Calculated properties

When Ir8Pd in I4/mmm is calculated with PET-MAD-S 1.6 (machine-learned potential), the c44 is 192.3 GPa, the Poisson's ratio νH in the Hill approximation is 0.245, the speed of sound (longitudinal, polycrystalline) is 4.803 km s⁻¹, the polycrystalline shear wave velocity is 2.792 km s⁻¹ and the θD^el is 379.7 K.